{"formula": "Ta on CdTe(110)", "xc": "r²SCAN", "areal energy density of the interface [J/m^2]": 0.947}
{"formula": "Pd2Si in contact with BP(110)", "xc": "r²SCAN", "areal energy density of the interface [J/m^2]": 1.99}
{"formula": "Zr in contact with InGaP2(110)", "xc": "r²SCAN", "areal energy density of the interface [J/m^2]": -2.04}
{"formula": "Rh2Si on GaAs(110)", "xc": "r²SCAN", "areal energy density of the interface [J/m^2]": 0.717}
{"formula": "Rh on Si(110)", "xc": "r²SCAN", "areal energy density of the interface [J/m^2]": -4.01}
{"formula": "Ru2Si in contact with SiGe(001)", "xc": "r²SCAN", "areal energy density of the interface [J/m^2]": 0.139}
{"formula": "PdSi in contact with Cd2SeTe(110)", "xc": "r²SCAN", "areal energy density of the interface [J/m^2]": 0.598}
{"formula": "Sb in contact with Ge(110)", "xc": "r²SCAN", "areal energy density of the interface [J/m^2]": 0.443}